Computed values

r2SCAN run on BaBiSbO6 [P-31c], temperature: 600 K finished: frequency at 50% cumulative lattice thermal conductivity = 55 cm^-1, frequency at 90% cumulative lattice thermal conductivity = 219 cm^-1
HSE06+SOC run on ZnIn2TeS3 [P1], holes in the valence band finished: (PF/τ)_max (300 K) = 8.8 ×10¹⁰ W/(m K² s), (PF/τ)_max (600 K) = 26 ×10¹⁰ W/(m K² s), (PF/τ)_max (900 K) = 41 ×10¹⁰ W/(m K² s)
r2SCAN run on Ti2B3 [Cmcm] finished: single-axis rms displacement u_rms (Ti, 0 K) = 0.035 Å, single-axis rms displacement u_rms (B, 0 K) = 0.052 Å
HSE06+SOC run on CdZnTeSe [R3m] finished: thermoelectric power of the undoped crystal parallel to the a axis at 900 K = -362 μV K⁻¹, Seebeck coefficient along c at zero doping and T = 900 K = -713 μV K⁻¹
r2SCAN run on Ba3SrMo4O16 [P1] (remark: signs depend on the cell's orientation) finished: electro-optical coefficient r43 = 0.13 pm/V, electro-optical coefficient r51 = -0.10 pm/V, electro-optical coefficient r63 = -0.09 pm/V, electro-optical coefficient r32 = 0.09 pm/V, electro-optical coefficient r13 = -0.08 pm/V, electro-optical coefficient r31 = -0.06 pm/V
r2SCAN run on PrBi2O4I [P4/mmm] finished: highest lattice vibrational frequency = 531 cm^-1, mean phonon frequency = 236 cm^-1, equivalent Debye temperature for the first phonon frequency moment = 453 K, max. phononic bandgap width = 0 cm^-1, zero-point energy correction = 43.9 meV/atom, mass-specific isochoric heat capacity at 298 K = 0.232 kJ/(kg K)
r2SCAN run on Ag2Al2SeS3 [C2] finished: largest squared electromechanical coupling factor for thickness-shear vibration = 5.9 %, maximum e31,f of a clamped film = 0.37 C/m², energy harvesting figure of merit in the optimum orientation = 1.9 GPa
r2SCAN+rVV10 run on CdSe [P42/mnm] (remark: has imaginary modes) finished: softest phonon mode frequency (negative if unstable) = -8 cm^-1, highest lattice vibrational frequency = 221 cm^-1, highest zone-centre LO frequency = 221 cm^-1 [lab value: CdSe (wurtzite, P63mc): zone-centre LO phonon = 211 cm⁻¹ (single crystal, A1)]
HSE06+SOC run on SrAg2SnSe4 [I222], holes finished: S (300 K, doping 1e+18 cm⁻³) = 365 μV K⁻¹, S (300 K, doping 1e+19 cm⁻³) = 179 μV K⁻¹, S (300 K, doping 1e+20 cm⁻³) = 53 μV K⁻¹
r2SCAN run on YSc3(BO3)4 [R32] finished: Frohlich constant for electrons = 8.49, valence-band Fröhlich constant = 5.76, mean longitudinal optical phonon energy = 70 meV
r2SCAN+SOC run on YbClF [P4/nmm], holes in the valence band (remark: The undoped crystal's own electrons and holes change the coefficient by 10 μV/K or more up to 10¹⁹ per cm³ at 300 K, up to 10²¹ at 600 K and up to 10²¹ at 900 K, and the second set's often at heavier doping and lower temperature too. Those values, of which some even have their sign reversed, hang on the gap, and on giving electrons and holes the same relaxation time. r2SCAN usually makes a gap too narrow. HSE06 gives these bands a gap of 2.61 eV; The holes are so heavy that they may hop rather than move in bands, which the calculation assumes) finished: S (600 K, doping 1e+18 cm⁻³) = -332 μV K⁻¹, S (600 K, doping 1e+19 cm⁻³) = -358 μV K⁻¹, S (600 K, doping 1e+20 cm⁻³) = -420 μV K⁻¹, S (600 K, doping 1e+21 cm⁻³) = 314 μV K⁻¹
r2SCAN run on CaIrO3-type MgSiO3 finished: temperature derivative of the valence band maximum energy at 300 K without thermal expansion = 0.37 meV/K, ZPR_v at fixed lattice constants = 490 meV, VB edge energy shift ΔEv at 300 K excluding lattice expansion = 540 meV